Calculated properties

DFT (r2SCAN) predicts that tetragonal barium yttrium copper oxide BaYCu2O5 (P4/mmm, No. 123) has a formation energy of -2.12 eV per atom.
r2SCAN+rVV10 predicts that rhombohedral B2O2S (R-3c, No. 167) has a formation energy of -1.81 eV per atom.
DFT (r2SCAN) predicts that monoclinic potassium iron telluride K4FeTe3 (Cc, No. 9) has a volume of 40.0 Å³ per atom.
hybrid DFT (HSE06) predicts that orthorhombic CuAgSb2Te2S2 (Cmc21, No. 36) has a calculated band gap of 1.07 eV.
r2SCAN+rVV10 predicts that GeIrF8 (Pc) (remark: the magnetic order is undecided) has a net magnetic moment of 0.10 μB per atom.
hybrid DFT (HSE06) gives orthorhombic BeLiSbO4 (Pnma, No. 62) a calculated least direct gap of 4.29 eV.
r2SCAN+U predicts that monoclinic MnFe3O10P2 (P21/c, No. 14) has a largest altermagnetic splitting of 0.06 eV, a mean altermagnetic splitting of 0.012 eV and a lead of the best altermagnetic order over the best other of 10.5 meV per magnetic atom.
DFT (r2SCAN) gives hexagonal lanthanum boride La7B (P63/mmc, No. 194) (remark: the magnetic order is undecided) a net magnetic moment of 0.15 μB per atom.